DFT results

Ba2CuTcO5 in Pmmm by r²SCAN+rVV10 -> mean atomic volume 14 A^3/atom
Pb2AgSbTe4 in P4/mmm, tetragonal by DFT-r2SCAN -> enthalpy of formation -0.2 eV atom⁻¹
NaCuFe2Te3S in Cm by DFT-r2SCAN -> magnetization M 0.0 Bohr magnetons per atom
InNi2Lu2 in Cmmm, orthorhombic by DFT-r2SCAN -> bulk modulus 92 GPa
Pd2RhMn5 in I4/mmm, tetragonal by DFT-r2SCAN -> magnetization M 1.7 Bohr magnetons per atom
(ClOF3)2(Cl2) in P-1 by r²SCAN+rVV10 -> magnetization M 0.0 Bohr magnetons per atom
SrI in Ibam by r²SCAN+rVV10 -> volumetric mass density 4.31 g/cc, cohesive energy per atom 3.04 eV atom⁻¹, density of states at the Fermi level 0.248 per eV per atom
ordered Ba0.5Sr0.5Cl2 in Pmc21, orthorhombic by r²SCAN+rVV10 -> volumetric mass density 3.74 g/cc, E_hull (compound itself excluded from the hull) 8 meV per atom, cohesive energy per atom 4.55 eV atom⁻¹
ZrZnAc2O6 in R-3, rhombohedral by DFT-HSE06 -> mean atomic volume 14 A^3/atom
KCrTe2 in R3m by DFT-r2SCAN -> magnetization M 0.8 Bohr magnetons per atom
Fe2CsP2 in I4/mmm, tetragonal by DFT-r2SCAN -> volumetric mass density 4.62 g/cc, E_hull (compound itself excluded from the hull) -49 meV per atom, cohesive energy per atom 3.85 eV atom⁻¹, density of states at the Fermi level 0.37 per eV per atom
FeCaSbI7 in P-1, triclinic by r²SCAN+rVV10 -> enthalpy of formation -0.7 eV atom⁻¹
manganese(III) fluoride in R-3, rhombohedral by PBE+U -> magnetization M 1.0 Bohr magnetons per atom
BaH2 in Pnma by derived from G0W0@HSE06 -> G₀W₀ quasiparticle gap opening relative to HSE06 1.26 eV
TaHf3As2Te3 in R3m, rhombohedral by r²SCAN+rVV10 -> magnetization M 0.0 Bohr magnetons per atom
GaInSe3 in Cc, monoclinic by G0W0@r²SCAN -> smallest vertical quasi-particle gap at the G₀W₀ level with an r²SCAN reference 2.03 eV, lowest direct bandgap relative to the fundamental bandgap (one-shot GW from r2SCAN) 0.00 eV
NbZr2Br6 in P-1, triclinic, NSP calculation by r²SCAN+rVV10 -> enthalpy of formation -1.3 eV atom⁻¹
Co2CaBaO5 in P4/nbm, tetragonal by r²SCAN+U+rVV10 -> maximum atomic magnetic moment μ_max 2.73 Bohr magnetons, magnetic polarization J 0.00 T
Hg2RbBr5 in P21/m, monoclinic by r²SCAN+rVV10 -> rigidity modulus 5 GPa, Young's modulus of elasticity 14 GPa
Mn3Ba2As4 in Imm2, orthorhombic by DFT-r2SCAN -> maximum atomic magnetic moment μ_max 3.95 Bohr magnetons, magnetic polarization J 0.00 T, magnitude of the spin polarization at the Fermi level 0.0 %, magnetic energy difference ΔE = E_other − E_FM (lowest-energy other order) -446 meV per magnetic atom
RbXeF5 in Cmc21, orthorhombic by DFT-HSE06 -> theoretical band gap 5.3 eV
lithium pertechnetate in Cmcm, orthorhombic by DFT-r2SCAN -> volumetric mass density 3.58 g/cc, cohesive energy per atom 4.99 eV atom⁻¹
Ti4ZrHf in P6/mmm, hexagonal by DFT-r2SCAN -> volumetric mass density 6.68 g/cc, cohesive energy per atom 5.11 eV atom⁻¹, density of states at the Fermi level 0.86 per eV per atom
ScAlF6 in Fm-3m by PBE0 -> magnetization M 0.0 Bohr magnetons per atom
YRb3Cl6 in P21/c, monoclinic by DFT-r2SCAN -> electronic contribution to the dielectric constant from r2SCAN 2.37
indium antimonide in Immm, orthorhombic by DFT-r2SCAN -> theoretical band gap 0.0 eV [experimental value: InSb (ZnS type, F-43m): band gap 0.17 eV (298 K)]
Tl3CdCs in I-4m2, tetragonal by DFT-r2SCAN -> magnetization M 0.0 Bohr magnetons per atom
AlPt2Li in Fm-3m, cubic by DFT-PBE -> enthalpy of formation -0.9 eV atom⁻¹
Rh2CeSi2 in I4/mmm, tetragonal by DFT-PBE -> enthalpy of formation -1.1 eV atom⁻¹
Pt2Cs3 in R-3c, rhombohedral by r²SCAN+rVV10 -> volumetric mass density 8.40 g/cc, E_hull (compound itself excluded from the hull) 17 meV per atom, cohesive energy per atom 3.04 eV atom⁻¹, density of states at the Fermi level 0.09 per eV per atom
AuO in I41/a, tetragonal by r²SCAN+rVV10 -> volumetric mass density 11.51 g/cc, cohesive energy per atom 3.34 eV atom⁻¹
Nb2BeN4 in I-4, tetragonal by DFT-r2SCAN -> volumetric mass density 4.59 g/cc, E_hull (compound itself excluded from the hull) 295 meV per atom, cohesive energy per atom 5.93 eV atom⁻¹